At the DFT-LDA level, TiSiC2 (space group No. 186) shows an electron effective mass of 0.65 m_0.

According to GGA-PBEsol, an ultrathin sheet of In6Se5S (uniaxially strained by -1% along a shortest lattice vector) has a ΔE vs. the undeformed cell of 0.554 meV per atom and a 2D uniaxial stress σ (positive in tension) of -0.524 N/m.

According to GGA-PBEsol, CuO (space group P42/mmc) has a lowest zone-center optical phonon frequency (negative if imaginary) of 175.6 cm-1.

At the GGA-PBE level, Ba2ZrHfO6 (space group No. 123) (remark: doubtful) shows a hole eff. mass (directional harmonic avg.) of 1.219 m_0.

According to GGA-PBEsol, zinc-blende GaAs (space group F-43m) (+2% biaxial strain in the (110) plane, other dimensions held) has an average nearest-neighbor distance of 2.476 Å, a shortest As–X distance (X in the first shell) of 2.476 Å and a longest As bond length in the first coordination shell of 2.492 Å.

According to PBE+D3(BJ), chalcopyrite ZnGeAs2 (space group No. 122) (uniaxial [001] strain of -2%) has a ΔE vs. the undeformed cell of 1.928 meV per atom and an axial stress under uniaxial loading (tensile positive) of -1.328 GPa.

According to GGA-PBEsol, KCuH2S2 (space group No. 115) (under 8 GPa) has a lattice parameter a of 4.905 Å, a unit cell dimension c of 3.412 Å, a mass density of 3.414 g/cm^3, an average nearest-neighbor distance of 1.785 Å and a ⟨dNN⟩ (Cu site, 8-fold coordination) of 2.659 Å.

At the GGA-PBEsol level, Hf2Zr5CN6 (space group No. 8) (+2.4% (001) biaxial strain) shows a mean atomic volume of 12 Å³/atom.

According to revPBE, BaCaZr2O6 (space group Imm2) has a calculated lowest direct bandgap of 3.752 eV.

At the SevenNet-l3i5 (machine-learned potential) level, TiMoCoAl5 (space group No. 123) (uniaxial [100] strain of +0.5%) shows a ΔE vs. the undeformed cell of 0.007 meV per atom and an axial stress under uniaxial loading (tensile positive) of 0.027 GPa.

At the HSE06@PBE level, GaAl4Sb5 (space group No. 44) (under biaxial strain of +1.5% in the (100) plane, other dimensions fixed) (remark: doubtful: the k-mesh, or the interpolation on it, may be too coarse) shows a calculated lowest direct bandgap of 1.533 eV. In experiments on Al0.8Ga0.2Sb (alloy, F-43m), the band gap is 1.49 eV (300 K, cast ingot, p-type 8.6e17 to 2.8e18 cm-3, optical).

At the DFT-LDA level, HfZrTi2O8 (space group No. 89) shows a calculated energy band gap of 2.9 eV.

At the GGA-PBE level, Nd3Mn9Sn3Ge2 (space group No. 38) shows an E_f of 0.0 eV atom⁻¹.

At the GGA-PBEsol level, TaVN2 (space group No. 44) shows a mean atomic volume of 10 Å³/atom.

At the GGA-PBE level, Zr2N2O (space group No. 11) (+3% (001) biaxial strain) shows a ΔE vs. the undeformed cell of 27.19 meV per atom and a ⟨σ∥⟩ (tension positive) of 10.85 GPa.

According to DFT-LDA, CaTi2ZrO6 (space group No. 225) has an average DOS within approximately ±0.2 eV of the Fermi level of 0.521 states/eV per atom.